Computed values

compound	system	method	remark	I$_{IR}$ per cell (in-plane, x + y) [km/mol]
α-cristobalite SiO$_2$(101) with a single-silanol density of 4.9 nm⁻²	band of the Si-O stretch of OH bonded to Si (mixed with the bend of OH bonded to Si; motion of the slab's own bonds; the lower in wavenumber of 2 such; 2 modes per cell) at the reacting site before the step B-O-H* + HfCl4 → B-O-HfCl3* + HCl (earlier: BCl3 binds at O-H and loses Cl as HCl, then H2O replaces the grafted group's Cl with OH, releasing HCl (twice)), cell covering 1.6 square nanometres	GGA-PBEsol	not checked against measurements; rough, from few k-points	180